Simulation summary

r2SCAN-D4//ωB97X-D3(BJ) gives the gas-phase proton-transfer reaction TiCl₄ + CH₃OH → Ti(CH₃O)Cl₃ + HCl (remark: the same calculation in ωB97M-V missed its lab check on transition metals' reaction enthalpies) a Δ_rH(298 K) of -17.6 kJ/mol.

CCSD(T)//ωB97X-D3(BJ) predicts that the gas-phase silylation Co(CH2CHCH2)(CO)3 + SiH4 → Co(SiH3)(CO)3 + CH3CHCH2 (remark: not checked against measurements; a large T1 diagnostic) has a Δ_rH(298 K) of 66.9 kJ/mol.

r2SCAN+rVV10//PBE0-D3(BJ) predicts that the gas-phase reaction CH2CCHC(CH2)OH → CH2CCHC(CH2)O + H (remark: not checked against measurements) has a Δ_rH(298 K) of 330.6 kJ/mol.

PBE0-D3(BJ) gives the gas-phase reaction HfH4 + H2S → HfH3(SH) + H2 (remark: not checked against measurements) a ΔH_rxn at 298 K of -142.9 kJ/mol and an entropy of reaction at 298 K and 1 bar of -1 J/(mol K).

r2SCAN-D4//PBE0-D3(BJ) gives the gas-phase reaction CH3NCHC(CH2)OH → CH2CCHNCH2 + H2O (remark: not checked against measurements) a Δ_rH(298 K) of 158.9 kJ/mol.

PBE0-D3(BJ) gives the gas-phase reaction BH2(NEtMe) → BH2(NHMe) + C2H4 (remark: not checked against measurements) a ΔH_rxn at 298 K of 93.9 kJ/mol and an entropy of reaction at 298 K and 1 bar of 156 J/(mol K).

ωB97M(2)//PBE0-D3(BJ) gives the gas-phase reaction GaH2(SiH3) → GaH + SiH4 (remark: not checked against measurements) a ΔH_rxn at 298 K of 70.3 kJ/mol.

ωB97M(2)//PBE0-D3(BJ) gives the gas-phase reaction GaI3 + NH3 → GaI2(NH2) + HI (remark: not checked against measurements) a ΔH_rxn at 298 K of 78.3 kJ/mol.

PBE0-D3(BJ) gives the gas-phase reaction SeHI → Se + HI (remark: not checked against measurements; spin-orbit coupling is treated only roughly) a ΔH_rxn at 298 K of 198.3 kJ/mol and an entropy of reaction at 298 K and 1 bar of 100 J/(mol K).

ωB97M(2)//PBE0-D3(BJ) gives the gas-phase reaction ZnEt2 + NH3 → ZnEt(NH2) + C2H6 (remark: not checked against measurements) a ΔH_rxn at 298 K of -49.7 kJ/mol.

PW6B95-D3(BJ)//ωB97X-D3(BJ) predicts that the gas-phase oxidative addition of SiH₄ to RhCl(PF₃) to form RhH(SiH₃)Cl(PF₃) (remark: the same calculation in ωB97M-V missed its lab check on transition metals' reaction enthalpies) has a Δ_rH(298 K) of -170.6 kJ/mol.

ωB97M-V//PBE0-D3(BJ) gives the gas-phase reaction Al(CH3O)Cl2 → AlHCl2 + HCHO (remark: not checked against measurements) a Δ_rH(298 K) of 211.6 kJ/mol.

CCSD(T)//PBE0-D3(BJ) gives the gas-phase reaction B(iPr)Cl2 → BHCl2 + propene (remark: not checked against measurements) a ΔH_rxn at 298 K of 126.2 kJ/mol.

ωB97M-V//PBE0-D3(BJ) in PySCF gives the gas-phase reaction GeI4 + NH3 → GeI3(NH2) + HI (remark: not checked against measurements) a ΔH_rxn at 298 K of 57.5 kJ/mol.

r2SCAN-D4//ωB97X-D3(BJ) predicts that the SiHI₂ + H₂O abstraction channel of the gas-phase SiH₂I₂ + OH reaction has a Δ_rH(298 K) of -133.9 kJ/mol.

r2SCAN-D4//PBE0-D3(BJ) predicts that the gas-phase reaction IrCp(C2H4)2 + H2 → IrH(C2H4)2 + CpH (remark: not checked against measurements) has a ΔH_rxn at 298 K of 176.6 kJ/mol.

ωB97M-V//ωB97X-D3(BJ) predicts that the abstraction reaction SnCl₂ + H → SnCl + HCl in the gas phase has a Δ_rH(298 K) of -35.2 kJ/mol, a ΔG_rxn (100 °C, 1 bar) of -43.0 kJ/mol, a ΔG_rxn (200 °C, 1 bar) of -44.9 kJ/mol, a ΔG_rxn (300 °C, 1 bar) of -46.5 kJ/mol and a ΔG_rxn (400 °C, 1 bar) of -48.0 kJ/mol.

RPBE//PBE0-D3(BJ) predicts that the gas-phase reaction CH2CHOH → CH2CO + H2 (remark: not checked against measurements) has a Δ_rH(298 K) of 45.0 kJ/mol.

PW6B95-D3(BJ)//ωB97X-D3(BJ) gives the gas-phase oxidative addition of HI to Pt(CH₂CHCH₂)₂ to form PtH(CH₂CHCH₂)₂I (remark: the same calculation in ωB97M-V missed its lab check on transition metals' reaction enthalpies; a species has a lower, rearranged form) a Δ_rH(298 K) of -21.9 kJ/mol.

ωB97M-V//PBE0-D3(BJ) in PySCF predicts that the gas-phase reaction SiBr3N(CH3)2 → CH3NCH2 + SiHBr3 (remark: not checked against measurements) has a Δ_rH(298 K) of 169.6 kJ/mol.

ωB97M-V//ωB97X-D3(BJ) predicts that the gas-phase abstraction Co(tmeda)Cl2 + CH3 → Co(CH3N(CH3)CH2CHN(CH3)CH3)Cl2 + CH4 (tmeda: tetramethylethylenediamine) (remark: this method missed its lab check on transition metals' reaction enthalpies; spin-contaminated) has a Δ_rH(298 K) of -42.6 kJ/mol, a ΔG_rxn (100 °C, 1 bar) of -45.7 kJ/mol, a ΔG_rxn (200 °C, 1 bar) of -46.0 kJ/mol, a ΔG_rxn (300 °C, 1 bar) of -46.1 kJ/mol and a ΔG_rxn (400 °C, 1 bar) of -46.1 kJ/mol.

ωB97M-V//ωB97X-D3(BJ) gives the gas-phase ligand exchange InF3 + SiH2Cl2 → InClF2 + SiH2ClF (remark: not checked against measurements) a Δ_rH(298 K) of -105.3 kJ/mol, a ΔG_rxn (100 °C, 1 bar) of -109.7 kJ/mol, a ΔG_rxn (200 °C, 1 bar) of -110.7 kJ/mol, a ΔG_rxn (300 °C, 1 bar) of -111.8 kJ/mol and a ΔG_rxn (400 °C, 1 bar) of -112.7 kJ/mol.

ωB97M-V//PBE0-D3(BJ) gives the gas-phase reaction PBr3 + NH3 → PBr2(NH2) + HBr (remark: not checked against measurements) a ΔH_rxn at 298 K of 0.3 kJ/mol, a Δ_rG (298 K, 1 bar) of -2 kJ/mol, a Δ_rG (500 K, 1 bar) of -5 kJ/mol and a Δ_rG (700 K, 1 bar) of -8 kJ/mol.

r2SCAN+rVV10//PBE0-D3(BJ) predicts that the gas-phase reaction Al(CH3CH(CH2)CH3)I2 → Al(CH3CHCH2)I2 + CH3 (remark: not checked against measurements) has a Δ_rH(298 K) of 288.3 kJ/mol.

ωB97M(2)//PBE0-D3(BJ) predicts that the gas-phase reaction Al(CH3CH(CH2)CH3)2(acac) → Al(CH3CH(CH2)CH3)(acac) + CH3CH(CH2)CH3 (acac: acetylacetonate) (remark: not checked against measurements) has a Δ_rH(298 K) of 321.2 kJ/mol.

ωB97M(2)//PBE0-D3(BJ) predicts that the gas-phase reaction Al(EtCp)(CH3)2 → AlH(CH3)2 + cyclo[C(CHCH3)CHCHCHCH] (remark: the same calculation in ωB97M-V missed its lab check) has a Δ_rH(298 K) of 178.4 kJ/mol.

PBE0-D3(BJ)//ωB97X-D3(BJ) predicts that the gas-phase proton-transfer reaction Pt(CH₂CHCH₂)₂ + CH₃OH → Pt(CH₂CHCH₂)(CH₃O) + CH₃CHCH₂ (remark: the same calculation in ωB97M-V missed its lab check on transition metals' reaction enthalpies) has a Δ_rH(298 K) of 72.4 kJ/mol.

PBE0-D3(BJ)//ωB97X-D3(BJ) predicts that the exchange reaction TaI₅(g) + Al(CH₃)₂Cl(g) → TaClI₄(g) + Al(CH₃)₂I(g) (remark: not checked against measurements) has a Δ_rH(298 K) of -2.4 kJ/mol.

PBE0-D3(BJ) gives the gas-phase reaction Zr(OMe)3(OEt) → ZrH(OMe)3 + MeCHO (remark: not checked against measurements) a ΔH_rxn at 298 K of 233.0 kJ/mol and an entropy of reaction at 298 K and 1 bar of 158 J/(mol K).

r2SCAN-D4//PBE0-D3(BJ) gives the gas-phase reaction CH3NCH2 → CH2N + CH3 a Δ_rH(298 K) of 273.8 kJ/mol.

CCSD(T)//ωB97X-D3(BJ) gives the gas-phase protolysis Cu(Me-amd) + CH3OH → Cu(CH3O) + HMe-amd (HMe-amd: N,N'-dimethylacetamidine, Me-amd: N,N'-dimethylacetamidinate) (remark: the same calculation in ωB97M-V missed its lab check on transition metals' reaction enthalpies) a Δ_rH(298 K) of 65.7 kJ/mol.

PW6B95-D3(BJ)//ωB97X-D3(BJ) predicts that vapor-phase SiH₂ insertion into a bond of RhCl(CO)₂ producing Rh(SiH₂Cl)(CO)₂ (remark: the same calculation in ωB97M-V missed its lab check on transition metals' reaction enthalpies; the bond is only partly broken in the product) has a Δ_rH(298 K) of -310.0 kJ/mol.